Compound & Space group & Method & Mean electron mass [electron masses] \\
\hline
InGa$_3$S$_4$Te$_2$ & No. 8 & DFT (LDA) & 0.21 \\
K3MgZnBiO6 & C2 & MS1 & 0.46 \\